CuLiSrO$_2$ (space group P$\bar{4}$m2, no. 115), 2/2 superlattice / vdW-DF2 / volume: 15.3 Å³/atom